Task: estimate the hybrid DFT (HSE06) result for Cs2CdSnI6 (Fm-3m).
Answer: mass per unit volume 4.565 g/cc, average distance from each atom to its closest neighbor 3.274 Å, unit-cell edge length a 12.23 Å and I-site bond length averaged over the 2 nearest neighbours 3.058 Å